Calculated properties

hydroxylated α-cristobalite SiO$_{2}$(101) (single silanols, 4.9 OH/nm²), gain peak (mostly the bend of OH bonded to Hf and Si) in the infrared difference spectrum (after less before, reacting groups only, field normal to the surface, 20 cm-1 line width) of the step O-HfCl3* + iPrOH → O-HfCl2(OiPr)* + HCl (earlier: HfCl4 binds at O-H and loses Cl as HCl), cell area 1.6 nm² | r2SCAN+rVV10 (remark: not checked against measurements; the product may have lower forms) | IR intensity gain per cell, expressed as a single line of equal peak height 140 km/mol
hexagonal ruthenium (P6$_{3}$/mmc, no. 194), Al-S complex formed by replacing two Ru atoms with one Al and one S, 3.73 Å pair in a 96-site cell, parent sites 4.27 Å apart, 3 host atoms common to both first shells | DFT (r2SCAN) | relaxation volume change ΔV$_{rel}$ on pairing 0.9 Å3 | max. displacement of a matrix atom 0.06 Å | Al Bader charge 2.00 e | minimum Al-Ru distance 2.66 Å | off-center displacement of Al 0.02 Å | S Bader charge -0.50 e
reaction HfCpCl2* → HfCl2* + (Cp)* on Si-terminated HfSi(210) (axes b < c < a) | RPBE//rev-vdW-DF2 (remark: DFT didn't follow the whole path) | forward activation barrier from the adsorbed reactant 1.54 eV
Sb at the bcc Mo Σ3(110) twist grain boundary, solute coverage of one atom per 0.84 nm² | RPBE (remark: the same calculation in r2SCAN missed its lab check) | min E$_{seg}$ vs. substitutional solute in bulk Mo (E$_{seg}$ < 0: segregation favored) -0.20 eV
second transition state in the aqueous cleavage of the Si-N bond of Si(NH2)2-NH in the ring Si(NH2)2NH(SiH2NH)3 (a cluster model of silicon nitride) by F⁻, 3 further explicit waters, etchant at 1 mol/L, associative path; at this point: H transfer | B3LYP-D4/C-PCM | Si–N_LG distance (LG: leaving group) 1.761 Å | absolute value of the imaginary frequency 1100 1/cm
N absorbed interstitially just under the Al-terminated NiAl(100) surface, N adlayer at 10.6 at./nm² (7 at./cell), most weakly held atom buried at its energetically preferred site 2.15–4.3 Å down, rest of the layer still on the surface | rev-vdW-DF2 | maximum host-atom displacement induced by all N atoms in the cell 0.78 Å | host deformation energy E$_{def}$ (per cell, all N atoms combined) 2.46 eV
gaseous BMe2Br, name: bromodimethylborane | binary-encounter-Bethe (BEB) theory on G0W0 levels//ωB97X-D3(BJ) (remark: not checked against measurements) | electron-impact ionisation rate coefficient for Maxwellian electrons at kT = 2 eV 2.8e-16 m³/s | electron-impact ionisation rate coefficient for Maxwellian electrons at kT = 3 eV 2.5e-15 m³/s | electron-impact ionisation rate coefficient for Maxwellian electrons at kT = 5 eV 1.7e-14 m³/s | electron-impact ionisation rate coefficient for Maxwellian electrons at kT = 10 eV 9.1e-14 m³/s
ZB indium phosphide, gallium-on-phosphorus substitution ($\mathrm{Ga_{P}}$), charge -1, spin 1/2, about C1 symmetry, nucleus: In with 1 Ga at 2.55 Å and 3 P at 2.57 to 2.62 Å, 2.55 Å from the atom with the most spin | hybrid DFT (HSE06) (remark: the isotropic part lacks core polarization) | principal ¹¹⁵In hyperfine coupling constant of smallest magnitude 187 MHz | intermediate-magnitude principal value of the ¹¹⁵In hyperfine tensor 195 MHz | largest-magnitude principal component of the indium-115 hyperfine interaction 263 MHz
ordered Hf$_{0.5}$Zr$_{0.5}$O$_{2}$ (Pc, no. 7), silicon–carbon defect pair ($\mathrm{Si_{Hf}}$–$\mathrm{C_{O}}$), polar orthorhombic phase, Hf and Zr in alternate (001) planes, charge +1, spin 1/2, on the O site with 2 Hf and 1 Zr at a mean 2.11 Å, about C1 symmetry, nucleus: Hf with 7 O at 2.09 to 2.24 Å, 3.11 Å from the atom with the most spin | PBEsol on HSE06 geometries | integrated spin magnetization in the atom's Voronoi volume 0.010 electrons
Mo(CO)6 adsorbed on amorphous HfO2 with 6.7 F per nm², undissociated, 0.84 molecules/nm² | RPA+rSE@PBEsol//r2SCAN+rVV10 (remark: not checked against measurements; one small patch, and a learned potential made the glass; the surface is metastable, as it has a lower form) | binding energy to the surface (negative if bound) -0.93 eV
bare C54-TiSi2(001), C atom (in C3H9Pt; bonded to 3 H and Pt) of reacted Pt(MeCp)Me3 (split into C3H9Pt (on Si and Ti) and C6H7 (on Ti)), coverage 0.64 per nm² | r2SCAN ΔSCF on r2SCAN+rVV10 geometries (remark: not checked against measurements; the thin slab distorts; the surface is metastable, as it has a lower form; other products may be lower) | initial-state part of the C 1s shift (relative to C bonded to 3 H and Pt in gaseous Pt(MeCp)Me3, after adding the adsorbate-free surface's work function) 0.19 eV
SiO2 on Si0.5Ge0.5(001) strained to Si, Si dangling bond (backed by two Si and one Ge, a centre of the Pb family) near the interface, 0.9 Å into the Si0.5Ge0.5 from interface 1, total charge 0, reaction: Si• + HCl → Si-Cl + H | HISS (remark: one path at one site in one model; the released atom ends up bonded, not free; not checked against measurements) | E$_{IS}$ relative to neutral DB + HCl(g) 0.51 eV
(100) surface of β-ZrF$_{4}$, reaction Zr* + DME(g) → Zr(DME)* (DME = 1,2-dimethoxyethane) at a top Zr atom (originally bonded to 6 F), 1.54 nm² surface cell | RPBE//r2SCAN+rVV10 (remark: not checked against measurements) | reaction energy of the ligand's uptake 0.25 eV
c-silicon, selenium–indium defect pair ($\mathrm{Se_{Si}}$–$\mathrm{In_{Si}}$), lowest-energy configuration for each charge state | DD-r2SCAN | defect relaxation volume for q = 0 15.3 Å3 | slope of the defect formation energy versus biaxial strain in the (001) plane (tensile positive) for charge state 0 -120 meV/% | strain derivative of the defect formation energy for uniaxial stress along [110] (tensile strain positive), charge state 0, minimum over defect orientations -77 meV/% | strain sensitivity of the defect formation energy under [110] uniaxial tensile stress, signed maximum over orientations (q = 0) -35 meV/%
tetragonal ordered In$_{0.5}$Al$_{0.5}$P (P$\bar{4}$m2, no. 115), lithium-on-aluminum substitution ($\mathrm{Li_{Al}}$), at the chemical-potential limit giving the lowest formation energy, Δμ(Li) = -1.19 eV, Δμ(Al) = -1.38 eV (elemental references) | r2SCAN with HSE06 band edges + a polaron self-interaction correction (remark: not checked against measurements) | E$_{f}$(q = -1, E$_{F}$ = E$_{VBM}$) 2.90 eV
clean nickel (111) surface, ordered monolayer of the phosphonic acid C8H19O3P (R-PO(OH)2 → RPO3* + H2, R = octyl), surface density 3.21 molecules per nm², 1 in each cell | rev-vdW-DF2 | number of gauche dihedrals in the tail chains 0 per cell | average number of bonds to the surface 4 per molecule | average O–Ni bond length (molecule–surface) 1.98 Å
cubic calcium oxide (Fm$\bar{3}$m, no. 225), (211) surface, 15.6 Å thick slab, relaxed (1×1) surface cell, cleaved between planes 0.98 Å apart, both surfaces terminated by Ca and O, Ca atom 1.40 Å below the topmost atom | DFT (r2SCAN) | vertical shift from the bulk lattice site (positive towards the vacuum) 0.00 Å | lateral displacement relative to the bulk-terminated position 0.09 Å | Bader charge 1.54 e | minimum Ca-O distance 2.294 Å
amorphous InGaZnO$_{4}$ surface at a coverage of 6.9 OH per nm², surface Ga atom (bonded to 3 O, and to N of the adsorbate; 1.0 Å below the adsorbate-free surface's top heavy atom) beside reacted Zr(NEtMe)4 (turned into C12H33N4Zr (with H from the slab, on Ga and O)), adsorbed at a surface density of 0.43 × 10¹⁴ per cm² | HSE06 ΔSCF on r2SCAN+rVV10 geometries (remark: its lab check passed, but had no case like this; one small patch, and a learned potential made the glass; the surface is metastable, as it has a lower form; other products may be lower) | Ga 2p3/2 core-level shift with respect to the substrate line 0.10 eV
F⁻ attack on a Si(OH)$_{3}$-N(CH$_{3}$)SiH$_{3}$ cluster representing SiCN with Si–N bond rupture in aqueous medium, with 3 extra explicit water molecules and 1 M etchant, via an associative route | ωB97M-V/SMD//B3LYP-D4 (remark: this method missed its lab check; ωB97M-V's Si-N barriers are far below those from measured etch rates) | gas-phase electronic contribution to the activation free energy at 25 °C -85.5 kJ/mol | implicit solvation contribution to the free energy barrier at 25 °C 68.8 kJ/mol | ZPE part of the Gibbs barrier (25 °C) 10.5 kJ/mol | ΔH$_{therm}$ contribution to ΔG‡(25 °C) -9.1 kJ/mol | entropy term (-TΔS) of the free energy barrier at 25 °C 76.8 kJ/mol
tetragonal ruthenium dioxide (P4$_{2}$/mnm, no. 136), diffusion of interstitial boron, slowest diffusion direction, parallel to the (001) plane | PBEsol + harmonic transition-state theory on rescaled r2SCAN geometries and vibrations (remark: not checked against measurements; run without spin, though r2SCAN would give the crystal moments) | log10 diffusivity (m²/s, T = 100 °C) -37.0 | log10 diffusivity (m²/s, T = 400 °C) -23.2 | log10 diffusivity (m²/s, T = 800 °C) -16.8 | diffusion E$_{a}$ (local Arrhenius slope, 400 °C) 2.30 eV | log10 D$_{0}$ (D$_{0}$ in m²/s, T = 400 °C) -6.0
polar orthorhombic (Pca21) HfO2 with Sr on 3.12% of the cation sites and Ta on 6.25% of the cation sites, stress-free, one quasi-random Hf29Ta2SrO64 cell | hybrid DFT (HSE06) (remark: not checked against measurements) | average ion-clamped dielectric constant ε$_{∞}$ 4.44
amorphous In-Ga-Zn-O (In:Ga:Zn = 3:2:1), Ga atom (bonded to 4 O at 1.83 to 1.89 Å) (the lower in coupling of 2 such), no defects, quench #7 | LAK on r2SCAN geometries (remark: such values missed their lab check; a learned potential made the glass) | quadrupole interaction constant C_Q of the ⁷¹Ga nucleus -13.7 MHz
BN in the cubic F-43m structure with 3.12% of the N atoms replaced by S (2.7×10²¹ cm⁻³), without spin-orbit coupling, periodic arrangement of neutral dopant atoms, undoped bulk r2SCAN cell dimensions | DFT (r2SCAN) (remark: the same calculation in HSE06 missed its lab check) | calculated shift in band-gap energy when the undoped host is given as many electrons, balanced by a uniform positive background charge -0.023 eV | optical effective mass m*$_{opt}$ of the dopant-free host with as many extra electrons and a uniform neutralizing background 0.441 m₀ | unscreened plasma frequency of the undoped host with the same number of electrons in a jellium background 2.88 eV
P on the Al site at the coincidence interface between IrAl(110) and O-terminated α-quartz SiO$_{2}$(0001), solute on an Al site, 1.7 Å from the interface, 1.27 nm²/solute, 10:6 matched surface cells, rotated 0°, SiO$_{2}$ strained by 1.4%/-0.6% | DFT (r2SCAN) (remark: not checked against measurements; an idealized interface, with no sites tried inside the SiO2; the partner has distorted; the host has moments that may be an artifact) | bulk-to-segregation-site energy difference for the solute, substitutional in bulk IrAl as reference (negative = exothermic segregation) -2.26 eV
saddle point for N diffusing into stepped Rh(211), adsorbed nitrogen at 9.9 atoms per nm² (7 per cell), only the most loosely bound atom going subsurface, between its most favorable sites on the surface and at most 2.15 Å below it | rev-vdW-DF2 (remark: a whole plane shifted sideways, so it may depend on the slab's size) | z(N) − z(top atoms of clean surface) -1.34 Å | distance from the nitrogen atom to its nearest rhodium neighbor 1.93 Å | nearest-neighbor N–N distance between this atom and the rest of the layer 2.71 Å | q$_{Bader}$(N) -0.74 e
anatase TiO$_{2}$ co-doped with 1 B on Ti and 1 F on O sites per 16 formula units, lowest-energy config. found, stress σ = 0, s.g. P1 | r2SCAN+rVV10 (remark: not checked against measurements) | B effective coordination number 3 | maximum B displacement from the ideal position 1.11 Å | maximum O displacement from the ideal position 0.43 Å | maximum F displacement from the ideal position 0.31 Å
amorphous In-Ga-Zn-O (In:Ga:Zn = 2:1:1), O vacancy (charge +1; the missing O was bonded to 2 In, 1 Ga and 1 Zn; nearest metals Ga at 2.2 Å, Zn at 2.2 Å, In at 2.4 Å, In at 2.7 Å and In at 3.2 Å) | LAK on r2SCAN geometries (remark: not checked against measurements; a learned potential made the glass; this form is never the stable one in HSE06) | overall ESR hyperfine broadening from In, Ga and H nuclei (standard deviation σ) 401.8 mT | standard deviation of the full EPR spectrum due to In, Ga and H hyperfine splittings excluding the largest-contributing nucleus 26.0 mT | unpaired-spin participation ratio relative to the cell size (about 170 atoms) 0.038
tetragonal zirconium silicate (I4$_{1}$/amd, no. 141), tungsten-on-silicon substitution ($\mathrm{W_{Si}}$) | hybrid DFT (HSE06) | no-phonon line energy for hole trapping by the defect in charge state +1 3.47 eV | lattice reorganization energy λ (h⁺ capture, initial q = +1) 1.33 eV | mean phonon energy ħω for hole capture at q = +1 77 meV | lower-bound Huang-Rhys factor for capture of a hole by the defect with charge +1 17.3 | crossing-point barrier for nonradiative multiphonon hole capture by the center in charge state +1 0.85 eV | emission peak energy for radiative hole capture in charge state +1 2.13 eV
4H-silicon carbide, fluorine–aluminum defect pair ($\mathrm{F_{C}}$–$\mathrm{Al_{Si}}$), 4H polytype, charge +1, spin 1/2, on the hexagonal site of Si and the quasi-cubic site of C, about Cs symmetry, nucleus: Si with 4 C at 1.88 to 1.92 Å, 2.91 Å from the atom with the most spin, mean of 2 alike | hybrid DFT (HSE06) (remark: this charge is never the stable one) | integrated spin magnetization in the atom's Voronoi volume 0.010 electrons | s-orbital spin population in the atom's PAW sphere 0.002 electrons | p contribution to the site's PAW-sphere spin magnetisation 0.002 electrons | atomic d spin population ρ$_{d}$ (PAW sphere) 0.002 electrons
tetragonal Ru$_{2}$Al$_{3}$ (I4/mmm, no. 139), site-exchange disorder, Bragg–Williams order parameter 0.75, with 1 for perfect order and 0 for complete disorder, initialized ferromagnetically | DFT (PBEsol) (remark: relaxed without spin) | N(E$_{F}$) 0.41 states/(eV atom) | ΔE per atom with respect to the ideal crystal 0.178 eV/atom
In2O3 (Ia-3) with Ge on 1.56% of the In sites (4.8×10²⁰ cm⁻³), periodic array of neutral dopants, site beside 6 O, at the undoped r2SCAN lattice, site symmetry -3, no spin-orbit coupling | LAK on r2SCAN geometries (remark: the same calculation in HSE06 missed its lab check; another form is close in energy, and other methods may prefer it) | E$_{F}$ − E$_{V}$ 2.679 eV | blue shift of the absorption edge 0.771 eV | optical effective mass of the conduction electrons 0.335 m₀ | unscreened plasma energy ħω_p 1.40 eV
the gas-phase ligand exchange SiH2I2 + Si(CH3)3(N(CH3)2) → SiHI2N(CH3)2 + SiH(CH3)3 | ωB97M-V//ωB97X-D3(BJ) (remark: not checked against measurements) | enthalpic barrier at 298 K from infinitely separated reactants along the singlet reaction path 90.5 kJ/mol